GGA-PBEsol predicts that Ag₃NbS₃Se (space group R3m) has a bulk modulus of 29 GPa. r²SCAN gives ScNi₂TaO₆ (space group R3) a bulk modulus of 193 GPa. SevenNet-l3i5 (machine-learned potential) gives Rb₂SnSe₂O₈ (space group R3̄m) a bulk modulus of 33 GPa. PET-OMat-S (machine-learned potential) gives MnFe2Sn3 (space group Cmmm) a bulk modulus of 78 GPa.